DFT results

scandium titanium vanadium oxide Sc2TiVO6 (R3, no. 146)
functional: PET-OMat-S+D3(BJ) (machine-learned potential)
remark: not the ground state
compression modulus: 174 GPa

A15 Mo3Pt
functional: AM05
compression modulus: 297 GPa